[LAK on r2SCAN geometries] amorphous oxide with a metal composition of In:Ga:Zn = 2:1:1, O atom (of a hydroxyl; neighbours Ga at 1.94 Å (which has 5 O), In at 2.20 Å (6 O); H at 0.985 Å; 0.99 Å from the defect) at interstitial H (charge -1; as a hydroxyl; nearest metals Ga at 2.5 Å, Ga at 2.6 Å, In at 2.7 Å, In at 2.7 Å and In at 2.8 Å) (remark: such values missed their lab check; a learned potential made the glass; metals trap two of the electrons, and in HSE06 such forms are almost never as stable as charge +1; includes a lasting rearrangement of the glass): ¹⁷O quadrupole coupling constant (C_Q) = -4.86 MHz, EFG tensor asymmetry = 0.68
[transition-state theory on rev-vdW-DF2//r2SCAN+rVV10] disordered RuO2 layer on Ru(0001), with 3.8 OH per nm² (a model of ruthenium's native oxide), HfCl4 adsorbed on a full inhibitor layer of aniline (bound by aniline + OH* → C6H6N* + H2O; 3.8 per nm²), less one molecule per cell,, 1.57 nm² cell (remark: not checked against measurements; its electronic state is in doubt; one patch of a glass that a learned potential made; with estimated vibrations): Arrhenius desorption activation energy of the intact molecule at 250 °C = 1.10 eV, lg(k_des/s⁻¹), molecular desorption, T = 150 °C = 5.6, lg(k_des/s⁻¹), molecular desorption, T = 250 °C = 8.1, lg(k_des/s⁻¹), molecular desorption, T = 350 °C = 9.8
[r2SCAN+rVV10 on rescaled rev-vdW-DF2 geometries] MnP-type RhSi(011) slab with one Hf-for-Si substitution 4.2 Å from its Si-terminated surface, lattice constants ordered b < a < c (remark: the same calculation in rev-vdW-DF2 missed its lab check on pure metals; a whole plane shifted sideways, so it may depend on the slab's size): substitution energy of Hf for Si relative to bulk Hf and bulk Si = 1.23 eV
[r2SCAN+rVV10] ZrO₂ with the monoclinic P21/c crystal structure, -1% biaxial strain relative to the polar phase's (101) plane, lowest-energy orientation for this phase (remark: the monoclinic phase is strongly distorted): CN_eff(Zr) = 6.0, mean Zr bond length = 2.120 angstrom, CN_eff(O) = 3.1, mean O bond length = 2.124 angstrom
[TASK on r2SCAN geometries] SnO2 (P42/mnm) with Sb on 3.12% of the Sn sites (8.6×10²⁰ cm⁻³), periodic array of neutral dopants, at the undoped r2SCAN lattice, no spin-orbit coupling (remark: the same calculation in HSE06 missed its lab check): Fermi energy referenced to the VBM = 3.522 eV, energy upshift ΔE of the fundamental absorption edge = 1.035 eV, conduction-electron optical mass m_opt = 0.391 m_e, bare plasma energy = 1.74 eV
[r2SCAN+rVV10] a shorted capacitor of tetragonal (P4mm) KNbO3 (001) between Co-ended CoAl(001) electrodes, 17 cation planes thick, ending in NbO2, CsCl-type CoAl strained to fit the film, abrupt single-domain model, at the interface that the polarization points toward (remark: not checked against measurements): density of atomic contacts across the interface between film-side O and electrode-side Co = 12.7 per nm², minimum distance between O in the film and Co in the electrode = 1.90 angstrom, average contact length d_avg from oxygen in the film to cobalt in the electrode = 1.90 angstrom, density of atomic contacts across the interface between film-side Nb and electrode-side Co = 25.4 per nm², minimum distance between Nb in the film and Co in the electrode = 2.67 angstrom, average contact length d_avg from niobium in the film to cobalt in the electrode = 2.67 angstrom
[HSE06] amorphous GaZnO_x with Ga/Zn = 5/1 (atomic ratio) (remark: a learned potential made the glass; not checked against measurements): average effective mass of electrons = 0.298 m_e
[binary-encounter-Bethe (BEB) theory on Hartree-Fock orbitals with an ωB97M-V threshold] gaseous GeCl3Br, name: bromotrichlorogermane (remark: not checked against measurements): total electron-impact ionization cross section at 100 eV = 14.5 Å², total electron-impact ionization cross section at 200 eV = 11.1 Å², total electron-impact ionization cross section at 500 eV = 6.34 Å², total electron-impact ionization cross section at 1000 eV = 3.79 Å²
[r2SCAN] amorphous In-Zn oxide (In:Zn = 1:5), Zn atom (bonded to 4 O; 3.62 Å from the defect) at an O vacancy (charge 0; the missing O was bonded to 4 Zn; nearest metals Zn at 1.4 Å, Zn at 1.7 Å, Zn at 2.1 Å, Zn at 2.5 Å and Zn at 3.6 Å) (remark: such values missed their lab check; a learned potential made the glass): ⁶⁷Zn quadrupolar coupling constant C_Q = 18.5 MHz, EFG tensor asymmetry = 0.75
[scalar-relativistic CCSD(T)] boron–neon neutral-atom pair in isolation, different orbitals for different spins, lowest state found (remark: less sure, as one determinant describes the pair poorly; unlike r2SCAN's): excess of α over β electrons at an interatomic distance of 0.35 Å = 1
[HSE06-D3(BJ)//r2SCAN+rVV10] a-SiO₂, surface OH number density = 4.1 per nm², etch step (*O)3Si(OH) + HF(g) → (*O)2SiF(OH) + *OH (HF breaking the Si-O back bond), 1.45 nm² cell, Si site starting with 1.60, 1.63, 1.64 and 1.64 Å bonds to O (remark: r2SCAN+rVV10 missed its lab check on barriers; a higher saddle may lie on the way; one patch of a glass that a learned potential made; one site of one small amorphous model; the surface is metastable, as it has a lower form): activation barrier relative to the adsorbed state = 1.37 eV, transition-state energy relative to the separated reactants = 0.81 eV, reverse barrier = 1.91 eV
[r2SCAN with semicore states] amorphous In-Ga-Zn oxide (In:Ga:Zn = 5:1:6), O atom (bonded to 1 In and 3 Zn at 1.99 to 2.14 Å), defect-free, quenched sample 4 (remark: such values missed their lab check; a learned potential made the glass): ¹⁷O quadrupole coupling constant (C_Q) = 3.51 MHz
[harmonic transition-state theory on optB88-vdW//rev-vdW-DF2] loss of one Cl atom from adsorbed SiCl₂I₂ to the surface, forming SiClI₂* and Cl*, on Si-terminated MoSi₂(112) in the tetragonal phase (remark: the same calculation in rev-vdW-DF2 missed its lab check on barriers; an adsorbate has partly split; the path may rise further; the barrier may be far too high, as the path may not begin at the reactant's lowest pose; only an estimate, as no saddle converged): log₁₀ of the forward rate constant kf (s⁻¹) at 200 °C = 8.4, log₁₀ of the forward rate constant kf (s⁻¹) at 300 °C = 9.2, log₁₀ of the forward rate constant kf (s⁻¹) at 400 °C = 9.8
[HSE06] beta-Ga2O3 [C2/m], Mg on Ga's site, charge 0, spin 1/2, on the Ga site with 6 O at a mean 2.00 Å, about C1 symmetry, nucleus: Ga with 6 O at 1.93 to 2.09 Å, 2.09 Å from the atom with the most spin (remark: the isotropic part lacks core polarization): gallium-69 hyperfine parameter along the principal axis of weakest coupling = -39.7 MHz, ⁶⁹Ga A-tensor eigenvalue of intermediate magnitude = -40.4 MHz, gallium-69 hyperfine parameter along the principal axis of strongest coupling = -41.0 MHz
[HSE06] N dangling bond (backed by three Ga) near the interface of SiO2 on the polar faces of GaN, 0.8 Å into the GaN from interface 2, the N face, (000-1), of GaN against SiO2, total charge 0, reaction: N• + H2 → N-H + H (remark: one path at one site in one model; not checked against measurements): reverse barrier = 0.76 eV
[harmonic transition-state theory on r2SCAN+rVV10//rev-vdW-DF2] decomposition of surface-bound CH₃N(CH)CH₂CH(CH₃)O to surface-bound CH₃N(C)CH₂CH(CH₃)O and hydrogen adatom on Ni(111) (remark: the same calculation in rev-vdW-DF2 missed its lab check on barriers): log₁₀ of the forward rate constant kf (s⁻¹) at 200 °C = 12.6, log₁₀ of the forward rate constant kf (s⁻¹) at 300 °C = 12.7, log₁₀ of the forward rate constant kf (s⁻¹) at 400 °C = 12.7, log10 of the site-normalized backward rate constant in s⁻¹ at unit coverages, 300 °C = 5.9
[HSE06] calcium [Im3̄m], structure optimized with r2SCAN (remark: the lattice has imaginary phonons at 295 K in one or more functionals): ballistic-limit conductance per cross-sectional area, current crossing the (001) plane = 0.730 ×10¹⁵ S/m², ballistic-limit conductance per cross-sectional area, current crossing the (110) plane = 0.721 ×10¹⁵ S/m², ballistic-limit conductance per cross-sectional area, current crossing the (111) plane = 0.704 ×10¹⁵ S/m²
[CCSD(T)//ωB97X-D3(BJ)] the gas-phase dissociative electron attachment e⁻ + SbOF2 → SbF2 + O⁻ (remark: not checked against measurements): thermochemical threshold at 0 K = 1.78 eV
[harmonic transition-state theory on optB88-vdW//rev-vdW-DF2] decomposition of surface-bound CH₃C(C)C(CH₂)(CH₃)O to surface-bound CH₃C(C)C(CH)(CH₃)O and hydrogen adatom on Ru(0001) (remark: the same calculation in rev-vdW-DF2 missed its lab check on barriers): log₁₀ of the forward rate constant kf (s⁻¹) at 200 °C = 7.5, log₁₀ of the forward rate constant kf (s⁻¹) at 300 °C = 8.5, log₁₀ of the forward rate constant kf (s⁻¹) at 400 °C = 9.2, log10 of the site-normalized backward rate constant in s⁻¹ at unit coverages, 300 °C = 7.2
[HSE06 on r2SCAN+rVV10 geometries] wurtzite GaN doped with 4.17% Y on the cation sites, fully relaxed, one Ga₄₆Y₂N₄₈ SQS, lowest unconstrained polarization switching pathway found for 48 f.u.: calculated energy gap (at the transition state) = 3.03 eV
[B2GP-PLYP-D3(BJ)//ωB97X-D3(BJ)] gas-phase atomization of BiBr to Bi + Br (remark: not checked against measurements): bond cleavage energy at 0 K = 2.65 eV
[transition-state theory on rev-vdW-DF2//r2SCAN+rVV10] amorphous Si3N4 with 4.3 NH2 and 4.3 NH per nm², reaction N-H* + Ru(PhEt)(Et-chd) → N-Ru(Et-chd)(PhEt·H)* (Ru(PhEt)(Et-chd) = (1-ethyl-1,4-cyclohexadiene)(ethylbenzene)ruthenium) at a full inhibitor layer of butanal (bound by butanal → C4H8O*; 0.9 per nm²), 1.16 nm² cell, gas at 10 Pa (remark: not checked against measurements; an unconfirmed saddle; its edge-sharing tetrahedra may be unusually reactive; one patch of a glass that a learned potential made; the product can fall back, so it assumes a further step that takes 1 s; the slab has a lower form; with estimated vibrations): lg(r_net / s⁻¹) per site, competing pathways excluded, T = 150 °C = -20.0, lg(r_net / s⁻¹) per site, competing pathways excluded, T = 250 °C = -19.1, lg(r_net / s⁻¹) per site, competing pathways excluded, T = 350 °C = -18.6
[r2SCAN+rVV10//rev-vdW-DF2] the reaction HCO* → CH* + O* on W(110) (remark: not checked against measurements): surface reaction energy ΔE, each adsorbate in its own cell = -2.20 eV
[PBEsol] wurtzite AlN with In on 8.33% of the cation sites, with the dopants filling whole columns along c, stress-free, Al44In4N48 cell, single domain (remark: the same calculation in r2SCAN+rVV10 missed its lab check): piezoelectric modulus d33 = 5.7 pm/V, piezoelectric modulus d31 = -2.5 pm/V, piezoelectric modulus d15 = -3.5 pm/V, effective thin-film piezoelectric constant d33,f, clamped in plane, along c = 4.26 pm/V
[r2SCAN+rVV10] bare RuAl(110), I atom (bonded to Si, and to 2 Ru and Al of the surface; one of 2 alike) of intact adsorbed SiI4, coverage 1.00 per nm² (remark: at best metastable, as a reacted form is lower): r(I-Si) = 2.83 angstrom, I(adsorbate)-Ru(surface) bond distance = 2.75 angstrom, I(adsorbate)-Al(surface) bond distance = 2.84 angstrom, vertical distance above the highest heavy atom of the adsorbate-free surface = 2.3 angstrom
[r2SCAN-D4//ωB97X-D3(BJ)] product complex for the gas-phase silylation reaction RhCl₃ + SiH₄ → Rh(SiH₃)Cl₂ + HCl, S = 0 (remark: not checked against measurements; a ground state's spin is unsure): ΔH(298 K) relative to separated reactants = -133.0 kJ mol⁻¹
[optB88-vdW//rev-vdW-DF2] Mo(acac)2(ad) + O(ad) → Mo(CH₃C(O)CHC(CH₂)O)(acac)(ad) + OH(ad) on the (321) face of molybdenum, acac: acetylacetonate (remark: this method puts whole depositions too far uphill): surface reaction energy ΔE, each adsorbate in its own cell = 0.00 eV
[ωB97X-D3(BJ)] prereaction complex for the ligand exchange WCl₆(g) + AlH₃(g) → WHCl₅(g) + AlH₂Cl(g), S = 0: Al–Cl distance (bond formed in the reaction) = 2.48 angstrom, Mayer bond order of the Al–Cl bond formed in the reaction = 0.36
[PBE0-D3(BJ)] the gas-phase reaction AlMe2(OCH2CF3) → AlMe2 + OCH2CF3: reactant Al-O distance to the leaving group = 1.714 angstrom, sum of Wiberg-Mayer bond orders to the leaving ligand = 0.75, relaxed bond stiffness (inverse compliance) of the bond being cleaved = 351 N/m, net charge on the dissociating ligand in the undissociated reactant from Bader analysis = -0.87 e, vertical bond dissociation energy, electronic energy only = 500 kJ mol⁻¹
[r2SCAN+rVV10] HBr-adsorbed Si(100) (θ = 5.1 HBr/nm², clean starting surface: p(2×2), buckled dimers), cell area 1.18 nm² (remark: a rebuilt layer, which a real surface needn't reach): pre-modification mean Bader charge of surface Si that becomes bonded to 1 added Br = -0.02 e, mean net atomic charge (Bader) after modification, surface Si with 1 added Br neighbors = 0.62 e, starting mean length of the surviving Si–Si back bonds at surface Si to which 1 added Br will be bonded = 2.352 angstrom, average length of the unbroken Si–Si back bonds after surface modification, for surface Si atoms with 1 added Br attached = 2.380 angstrom
[r2SCAN] amorphous oxide with a metal composition of In:Ga:Zn = 10:1:1, O atom (bonded to 4 In; 2.78 Å from the defect) at interstitial H (charge -1; as H on metal; nearest metals In at 1.8 Å, In at 2.1 Å, In at 2.9 Å, In at 2.9 Å and In at 3.2 Å) (remark: not checked against measurements; a learned potential made the glass; usually not the lowest form at this charge; without the cell's charged background, about 0.2 eV higher per unit of positive charge; with the core hole its sign may differ): initial-state ΔBE(O 1s) vs. the O mean in the defect-free film = 0.07 eV, initial-state O 1s core-level shift (CLS) from the same atom's binding energy in the pristine structure = 0.09 eV
[r2SCAN+rVV10//rev-vdW-DF2] reaction Ti(CH3NCH2)(N(CH3)2)Cl2* → Ti(N(CH3)2)Cl2* + CH3NCH2* on Si-terminated C54-TiSi2(111) (remark: the same calculation in rev-vdW-DF2 missed its lab check; only an estimate, as no saddle converged): Ea from the adsorbed reactant = 0.89 eV